DFT results

At the r2SCAN-D4/SMD//B3LYP-D4 level, the aqueous cleavage of the Si-H bond of SiF3-H by NH2O⁻ (3 further explicit waters, etchant at 1 mol/L, associative path) (remark: this method missed its lab check; the change with temperature is unreliable) shows a log10 of the Eyring rate per bond in s⁻¹ (80 °C, 1 mol/L of etchant) of 6.1.
At the DFT (r2SCAN) level, substitutional W on the Ga site (W_Ga) in cubic ordered Ga₀.₂₅Al₀.₇₅P [P4̄3m, #215] (alloy with an ordered atomic arrangement) (remark: this charge state isn't settled) shows a Bader charge of the W atom (defect charge 0) of 1.02 e.